First-principles data

Compound, Symmetry, System, Functional, Result
Ca2IrAgN, P4/mmm, -, HSE06, density of states within about 0.4 eV of the Fermi level 0.341 states/eV per atom
B8 BaO, -, -1% (11-20) biaxial strain, r2SCAN, lowest optical phonon at the zone centre (negative if imaginary) 81.49 cm⁻¹
La2AuSi, Amm2, -, SevenNet-0 (machine-learned potential), volume 28 Å³ per atom
AuCu2VSe4, P-42m, -, HISS+SOC, lowest optical phonon at the zone centre (negative if imaginary) 47.17 cm⁻¹